Computed values

| Compound | Symmetry | Case | Theory | Remark | Result |
|---|---|---|---|---|---|
| Ra2AsI | R-3m | (11-20) surface, 4.9 Å film | r2SCAN meta-GGA | - | surface energy 0.4 J/m2 |
| MgLa2Co2(010) surface | Immm | 5.7 Å film | AM05 | - | density of states N(E) averaged over approximately EF ± 0.2 eV 0.806 states/eV per atom |
| BaSr2Zn(110) surface | P4/mmm | 8.4 Å film | r2SCAN meta-GGA | doubtful | density of states N(E) averaged over approximately EF ± 0.2 eV 1.138 states/eV per atom |
| Zr5TaGe4 | P4/m | - | DFT (PBEsol) | - | density of states N(E) averaged over approximately EF ± 0.4 eV 0.620 states/eV per atom |
| MnAl4 | I4/m | - | DFT-LDA | - | net magnetic moment μ 0.2 μ_B/atom |
| GdCo2B2 | I4/mmm | (101) surface, 9.9 Å film | r2SCAN meta-GGA | doubtful | net magnetic moment μ 1.4 μ_B/atom |
| PtNi4CuAl6 | P4mm | - | r2SCAN meta-GGA | - | length of lattice vector a 4.116 angstrom; lattice parameter c 8.771 angstrom |
| TaNb7 | I4/mmm | neutral niobium vacancy (V_{Nb}) (site 3 of 3), 32-atom cell, Ta-rich | SevenNet-0 (machine-learned potential) | - | defect formation energy 2.7 eV |
| Au2Al(010) surface | Cmc2_1 | 4.4 Å film | BEEF-vdW | - | work function Φ 4.8 eV |
| La3IrPt2 | C2/m | - | r2SCAN+SOC | - | density of states N(E) averaged over approximately EF ± 0.4 eV 0.571 states/eV per atom |
| In2TeSe | P-3m1 | atomically thin sheet, 1 layer | rev-vdW-DF2 | - | ΔEf -0.3 eV atom⁻¹ |
| LaPtCu4 | P-6m2 | cobalt-on-platinum substitution (Co_{Pt}), 1 in 6 | SevenNet-l3i5 (machine-learned potential) | - | substitutional energy 1.4 eV |
| CaAu2GaAl | P4/nmm | (100) surface, 4.3 Å film | rev-vdW-DF2 | doubtful: it includes the strain energy of another functional's geometry | surface energy 1.0 J/m2 |
| Sn2S3 | P21/m | sheet, 1 layer | rVV10 | - | ΔEf -0.4 eV atom⁻¹ |
| CaMg8Pd4 | C2/m | - | r2SCAN meta-GGA | - | density of states N(E) averaged over approximately EF ± 0.4 eV 0.412 states/eV per atom |
| Cd5SSeTe3 | Cm | neutral antisite sulfur on the tellurium sublattice (S_{Te}) (site 1 of 3), 30-atom cell, from the pure elements | r2SCAN meta-GGA | - | defect formation energy -0.4 eV |